Pd4As in P-421c, (001) surface, 5.7 Å film / PBEsol / surface energy: 1.67 J/m2
Sc3Ga in Pm-3m, (311) surface, 7.8 Å film / HSE06 (remark: doubtful: it includes the strain energy of another functional's geometry) / surface energy: 1.32 J/m2
(001) monoclinic FePd₃Au surface in #15, 4.5 Å thick film / PBEsol / surface energy: 1.57 J/m2
(112̄0) rhombohedral Sn₅STe₄ surface in #166, 8.8 Å thick film / r2SCAN (remark: doubtful: it includes the strain energy of another functional's geometry) / surface energy: 0.19 J/m2
(112̄0) trigonal Ga₂Al₂NP₃ surface in #156, 7.3 Å thick film / SCAN+rVV10 (remark: doubtful: it includes the strain energy of another functional's geometry) / surface energy: 0.63 J/m2
(001) orthorhombic SrHN surface in #63, 16.3 Å thick film / LDA (remark: doubtful: it includes the strain energy of another functional's geometry) / surface energy: 0.43 J/m2
(112̄0) trigonal MgBe₂P₂ surface in #164, 9.1 Å thick film / SevenNet-0+D3(BJ) (machine-learned potential) / surface energy: 1.32 J/m2
(110) tetragonal Mg₂ZnN₂ surface in #139, 11.1 Å thick film / PET-OMat-S+D3(BJ) (machine-learned potential) / surface energy: 0.99 J/m2